Simulation summary

Task: estimate the DFT (r2SCAN) result for InTaO2 in P21/c, no. 14.
Answer: enthalpy of formation -2.1 eV per atom

Q: What does DFT (r2SCAN) give for Ag2HgZnCl4 in I-42m, no. 121?
A: The enthalpy of formation is -0.7 eV per atom.

Q: What does DFT (r2SCAN) give for KTc4O8 in C2/m, no. 12?
A: The enthalpy of formation is -1.7 eV per atom.

Task: estimate the DFT (r2SCAN) result for SrAgAuGe in Pmm2, no. 25.
Answer: enthalpy of formation -0.6 eV per atom

Task: estimate the r²SCAN+rVV10 result for RuPoBr6 in P-1, no. 2.
Answer: enthalpy of formation -0.4 eV per atom

Q: What does DFT (r2SCAN) give for La2MnIrN4 in P4/mmm, no. 123?
A: The enthalpy of formation is -1.0 eV per atom.

Q: What does r²SCANh give for Bi2Fe2O5(OH)2 in Cc?
A: The enthalpy of formation is -1.3 eV per atom.

Q: What does r²SCAN+rVV10 give for HfTiSe3 in C2/m, no. 12?
A: The enthalpy of formation is -1.4 eV per atom.

Q: What does DFT (r2SCAN) give for Y2PtZrO6 in Cm, no. 8?
A: The enthalpy of formation is -3.1 eV per atom.

Task: estimate the DFT (r2SCAN) result for YInW2N6 in P21/c.
Answer: enthalpy of formation -0.7 eV per atom

Task: estimate the DFT (r2SCAN) result for ScMnCoSi2 in P4/nmm, no. 129.
Answer: enthalpy of formation -0.6 eV per atom

Task: estimate the DFT (r2SCAN) result for α-ThSi2-type lanthanum disilicide.
Answer: enthalpy of formation -0.7 eV per atom
In experiments on it, the formation enthalpy is -183 kJ/mol (298 K).

Q: What does DFT (r2SCAN) give for La3ScGe3 in Pnma, no. 62?
A: The enthalpy of formation is -0.9 eV per atom.

Q: What does DFT (r2SCAN) give for LiMgSc5V2N8 in P31m, no. 157 (treated as non-magnetic)?
A: The enthalpy of formation is -1.6 eV per atom.

Q: What does r²SCAN+rVV10 give for ErH2(BH4) in I4/mmm, no. 139?
A: The enthalpy of formation is -0.3 eV per atom.

Task: estimate the r²SCAN+U result for NiW2O6 in P1, no. 1.
Answer: enthalpy of formation -1.8 eV per atom

Task: estimate the DFT (r2SCAN) result for Sc3HfH8 in Pm-3m, no. 221.
Answer: enthalpy of formation -0.7 eV per atom

Task: estimate the DFT (r2SCAN) result for YIn3O3 in P3, no. 143.
Answer: enthalpy of formation -2.0 eV per atom

Task: estimate the r²SCAN+U+rVV10 result for ZrSnGeO6 in Pca21.
Answer: enthalpy of formation -2.6 eV per atom

Task: estimate the DFT (r2SCAN) result for V2AuGe in P-1.
Answer: enthalpy of formation -0.3 eV per atom

Q: What does DFT (r2SCAN) give for CaIr3 in P3m1, no. 156?
A: The enthalpy of formation is -0.2 eV per atom.

Q: What does r²SCAN+U give for Er8Mn3Mo5O28 in C2, no. 5?
A: The enthalpy of formation is -3.0 eV per atom.

Q: What does DFT (r2SCAN) give for La2WO5 in P-1, no. 2?
A: The enthalpy of formation is -3.1 eV per atom.

Q: What does r²SCAN+rVV10 give for SbB2O3F3 in C2?
A: The enthalpy of formation is -2.5 eV per atom.